Calculated properties

We ran r2SCAN on an In atom (with a share of the trapped electrons; neighbours O at 2.15, 2.15, 2.23, 2.25 and 2.33 Å; nearest metal In at 3.07 Å; 2.63 Å from the defect) at interstitial H (charge -1; as a hydroxyl; nearest metals In at 2.6 Å, In at 2.6 Å, Ga at 2.8 Å, Ga at 2.9 Å and In at 2.9 Å) in amorphous indium gallium oxide with an atomic In:Ga ratio of 2:1 (remark: not checked against measurements; a learned potential made the glass; it may ionize in a larger cell; metals trap two of the electrons, and in HSE06 such forms are almost never as stable as charge +1; includes a lasting rearrangement of the glass; without the cell's charged background, about 0.2 eV higher per unit of positive charge; with the core hole its sign may differ) and found that its initial-state In 1s core-level binding energy shift relative to the In average in the defect-free film is 0.07 eV and its initial-state In 1s core-level shift (CLS) from the same atom's binding energy in the pristine structure is 0.55 eV. We ran r2SCAN on an In atom (neighbours O at 2.07, 2.11, 2.12 and 2.14 Å; H at 1.88 Å; nearest metal Ga at 3.04 Å; 1.88 Å from the defect) at an O vacancy holding one H (charge +1; as H on metal; the missing O was bonded to 4 In; nearest metals In at 2.0 Å, In at 2.2 Å, In at 2.4 Å, In at 2.6 Å and In at 3.3 Å) in amorphous indium gallium oxide with an atomic In:Ga ratio of 3:1 (remark: not checked against measurements; a learned potential made the glass; without the cell's charged background, about 0.2 eV higher per unit of positive charge; with the core hole its sign may differ) and found that its initial-state In 1s core-level binding energy shift relative to the In average in the defect-free film is 0.20 eV and its initial-state In 1s core-level shift (CLS) from the same atom's binding energy in the pristine structure is 0.52 eV. We ran r2SCAN on an In atom (with a share of the trapped electrons; neighbours O at 2.08, 2.10 and 2.23 Å; nearest metal Zn at 2.66 Å; 1.57 Å from the defect) at an O vacancy with one H 3.5 Å away (charge -1; as H on metal; the missing O was bonded to 1 In and 3 Zn; the metals nearest to the vacant site are In at 1.6 Å, In at 1.8 Å, Zn at 2.0 Å, Zn at 3.6 Å and In at 3.9 Å) in amorphous InGaZnO4 (cooled at 270 K/ps) (remark: not checked against measurements; a learned potential made the glass; metals trap two of the electrons, and in HSE06 such forms are almost never as stable as charge +1; includes a lasting rearrangement of the glass; without the cell's charged background, about 0.2 eV higher per unit of positive charge; with the core hole its sign may differ) and found that its initial-state In 1s core-level binding energy shift relative to the In average in the defect-free film is 0.93 eV and its initial-state In 1s core-level shift (CLS) from the same atom's binding energy in the pristine structure is 0.83 eV. We ran r2SCAN on an In atom (bonded to 5 O; 3.47 Å from the defect) at an O vacancy holding one H (charge +1; as H on metal; the missing O was bonded to 3 In; nearest metals In at 2.0 Å, In at 2.3 Å, In at 3.4 Å, In at 3.6 Å and In at 3.8 Å) in amorphous indium zinc oxide with an atomic In:Zn ratio of 2:1 (remark: not checked against measurements; a learned potential made the glass; without the cell's charged background, about 0.2 eV higher per unit of positive charge; with the core hole its sign may differ) and found that its initial-state In 1s core-level binding energy shift relative to the In average in the defect-free film is 0.16 eV and its initial-state In 1s core-level shift (CLS) from the same atom's binding energy in the pristine structure is -0.01 eV. When an In atom (neighbours O at 2.13, 2.17, 2.17 and 2.22 Å; H at 1.79 Å; nearest metal In at 3.25 Å; 1.79 Å from the defect) at an O vacancy holding one H (charge -1; as H on metal; the missing O was bonded to 2 In, 1 Ga and 1 Zn; nearest metals Ga at 2.1 Å, In at 2.1 Å, Zn at 2.5 Å, In at 2.5 Å and In at 3.6 Å) in amorphous In-Ga-Zn-O (In:Ga:Zn = 3:2:1) is calculated with r2SCAN (remark: not checked against measurements; a learned potential made the glass; metals trap two of the electrons, and in HSE06 such forms are almost never as stable as charge +1; includes a lasting rearrangement of the glass; without the cell's charged background, about 0.2 eV higher per unit of positive charge; with the core hole its sign may differ), the initial-state In 1s core-level binding energy shift relative to the In average in the defect-free film is -0.08 eV and the initial-state In 1s core-level shift (CLS) from the same atom's binding energy in the pristine structure is -0.43 eV. We ran r2SCAN on an In atom (bonded to 5 O; 3.98 Å from the defect) at an O vacancy holding one H (charge -1; as H on metal; the missing O was bonded to 3 In; nearest metals In at 1.7 Å, In at 2.0 Å, In at 2.3 Å, In at 2.9 Å and Zn at 3.4 Å) in amorphous In-Zn oxide (In:Zn = 5:1) (remark: not checked against measurements; a learned potential made the glass; the structure isn't a minimum in HSE06; it may ionize in a larger cell; metals trap two of the electrons, and in HSE06 such forms are almost never as stable as charge +1; without the cell's charged background, about 0.2 eV higher per unit of positive charge; with the core hole its sign may differ) and found that its initial-state In 1s core-level binding energy shift relative to the In average in the defect-free film is -0.13 eV and its initial-state In 1s core-level shift (CLS) from the same atom's binding energy in the pristine structure is 0.13 eV. We ran r2SCAN on an In atom (bonded to 7 O; to 6 O without the defect; 4.00 Å from the defect) at interstitial H (charge -1; as H on metal; nearest metals Ga at 1.9 Å, In at 1.9 Å, Ga at 3.0 Å, Ga at 3.2 Å and Ga at 3.3 Å) in amorphous In-Ga-Zn-O (In:Ga:Zn = 2:3:1) (remark: not checked against measurements; a learned potential made the glass; usually not the lowest form at this charge; without the cell's charged background, about 0.2 eV higher per unit of positive charge; with the core hole its sign may differ) and found that its initial-state In 1s core-level binding energy shift relative to the In average in the defect-free film is 0.07 eV and its initial-state In 1s core-level shift (CLS) from the same atom's binding energy in the pristine structure is -0.02 eV. We ran r2SCAN on an In atom (neighbours O at 2.09, 2.11, 2.17, 2.25, 2.30 and 2.37 Å; nearest metal In at 3.21 Å) in a-In2O3 (sample 5, generated by quenching, no defect introduced) (remark: not checked against measurements; a learned potential made the glass) and found that its initial-state In 1s core-level binding energy shift relative to the In average in the defect-free film is -0.11 eV.